Simulation summary

DFT-HSE06 gives Sr2Ag6Al3Ga in P-6m2 a volume of 21.1 Å³/atom.

DFT-PBEsol gives triclinic RbScSeTe in P1 a volume of 29.7 Å³/atom.

r2SCAN+SOC gives tetragonal CaGeMg in P4/nmm a volume of 23.6 Å³/atom.

DFT-PBEsol gives trigonal Mg<sub>2</sub>SeTe in P3m1 (at p = 4.5 GPa) a volume of 27.0 Å³/atom.

DFT-PBEsol gives orthorhombic AgIr<sub>2</sub>Zn<sub>4</sub> in Cmmm a volume of 15.1 Å³/atom.

SOGGA predicts that monoclinic AgNi<sub>4</sub>Sb in C2/m has a volume of 12.7 Å³/atom.

GFN1-xTB (tight binding) gives rhombohedral GaInN<sub>2</sub> in R-3m a volume of 12.6 Å³/atom.

DFT-r2SCAN gives tetragonal Ba<sub>3</sub>CaSe<sub>4</sub> in P4/mmm a volume of 34.4 Å³/atom.